Within rev-vdW-DF2, YTe3 in Cmcm is found to have an energy of formation of -0.96 eV per atom.